Calculated properties

According to HSE, the Mn interstitial in C-type scandium oxide (remark: this charge state isn't settled) has a nearest-neighbour distance d_NN of Mn (neighbour: O), charge +4 of 1.90 Å, a nearest-neighbour distance d_NN of Mn (neighbour: O), charge +3 of 1.93 Å, a nearest-neighbour distance d_NN of Mn (neighbour: O), charge +2 of 2.12 Å, a nearest-neighbour distance d_NN of Mn (neighbour: O), charge +1 of 2.16 Å and a nearest-neighbour distance d_NN of Mn (neighbour: O), charge 0 of 2.20 Å.